When a bilayer of PtSSe (S-Pt-Se from the bottom) on PtS2 midway between AbC AbC and AbC BcA stacking (sites lettered from the bottom, anions in capitals, strained to a common lattice) is calculated with rev-vdW-DF2 (remark: not checked against measurements; sensitive to the choice of valence shells), the interlayer sliding energy measured from the AbC AbC registry is 68.75 meV per unit cell and the interlayer spacing d (between the facing atomic planes) is 2.933 angstrom.